Simulation summary

compound; case; theory; softest optical mode frequency at q = 0 (negative if unstable) [cm^-1]
4H-germanium; (11-20)-plane biaxial strain: +3.6%; GFN1-xTB (tight binding); 42.74